Calculated properties

With LC-ωPBE, we obtain for Sr4Ga6O12Te (space group I-43m) (on the lattice of Sr4Al6O12Te) a calculated smallest direct gap of 8.544 eV.

With r²SCAN, we obtain for Cu2ZnSnSeTe3 (space group Cm) (+3% biaxial strain in the (001) plane) a longest distance from Se to its first shell of neighbours of 2.645 Å and a strain normal to the (001) plane of -3.567 %.